Calculated properties

Calculations on an N atom (bonded to H and 2 C, and to Cu of the surface) of intact adsorbed HNEtMe on bare (111)-oriented copper surface (coverage 1.14 per nm²) with r²SCAN ΔSCF on r²SCAN+rVV10 geometries (remark: not checked against measurements) yield a core-level N 1s binding-energy shift (relative to N bonded to H and 2 C in gaseous HNEtMe, after adding the adsorbate-free surface's work function) of -0.13 eV, an initial-state part of the N 1s shift (relative to N bonded to H and 2 C in gaseous HNEtMe, after adding the adsorbate-free surface's work function) of 2.67 eV and a final-state (screening) part of the N 1s shift (relative to N bonded to H and 2 C in gaseous HNEtMe, after adding the adsorbate-free surface's work function) of -2.80 eV.
Calculations on a Cl atom (bonded to Al of the surface; accepting an H bond from O) of reacted HCl (split into Cl (on Al) and H (on O)) on hydroxylated α-Al2O3(1-102), with 4.1 terminal OH and 4.1 bridging OH per nm² (coverage 0.82 per nm²) with r²SCAN on r²SCAN+rVV10 geometries (remark: other products may be lower) yield a Bader charge on Cl in the ground state of -0.82 e, a Q_Bader of Cl (final state, incl. core-hole charge) of 0.01 e and an adsorbate Bader electron gain in the core-hole state (overstates charge transfer) of 0.17.
Calculations on 2H-MoS2 (space group P63/mmc) with O replacing 2.08% of the S atoms (7.7×10²⁰ cm⁻³) (bulk layered crystal, periodic array of neutral dopants, at the undoped r2SCAN+rVV10 lattice, site symmetry 3m) with r²SCAN+rVV10 (remark: not checked against measurements) yield an average distance from O to its nearest neighbors of 2.068 Å, an O off-centering distance of 0.50 Å and an average distance from the original host atom to its nearest neighbors before substitution of 2.405 Å.
Calculations on oxygen interstitial migration in Re (P6_3/mmc) with r²SCAN+rVV10 on rescaled r²SCAN geometries (remark: the same calculation in r2SCAN missed its lab check on diffusivities; reaching this path from the most stable site may cost more) yield a migration energy Em along [001] excluding zero-point energy of 1.23 eV and a ZPE-corrected migration barrier in the [001] direction (ZPE from r2SCAN) of 1.20 eV.
Calculations on palladium incorporated on the indium sublattice in cubic In2O3 (S6-symmetric In site, charge +1) with r²SCAN + T-matrix (remark: not checked against measurements; the defect's scattering is probably a little low; a charged defect's resonance can depend on the cell's size) yield a lowest resonance frequency in phonon scattering from the phase shifts, including broad resonances of 4.0 THz.
With r²SCAN, we obtain for the oxygen interstitial in Nb (Im-3m) (108-site supercell) a largest eigenvalue of the elastic dipole tensor of 12.2 eV.
Calculations on a shorted capacitor of wurtzite AlN (0001) on Pt(111) and under Ti-ended TiN(111) (8 cation planes thick, fcc Pt and rock-salt TiN strained to fit the film, abrupt single-domain model, polarized toward the top interface, at the interface that the polarization points away from) with r²SCAN+rVV10 (remark: not checked against measurements; an electrode reconstructed) yield an interfacial N–Pt contact density (N in the film, Pt in the electrode) of 12.0 per nm², a closest N(film)···Pt(electrode) contact of 2.17 Å, an average N–Pt contact length (N in the film, Pt in the electrode) of 2.17 Å, an interfacial Al–Pt contact density (Al in the film, Pt in the electrode) of 28.0 per nm², a closest Al(film)···Pt(electrode) contact of 2.76 Å and an average Al–Pt contact length (Al in the film, Pt in the electrode) of 3.00 Å.
With r²SCAN+rVV10, we obtain for antipolar orthorhombic (Pbca) HfO2 with N on 3.12% of the anion sites and F on 3.12% of the anion sites (stress-free, Hf32O60N2F2 cell) a mean Bader charge on Hf atoms of 2.72 e, a mean Bader charge on O atoms of -1.37 e, a mean Bader charge on F atoms of -0.82 e and a mean Bader charge on N atoms of -1.73 e.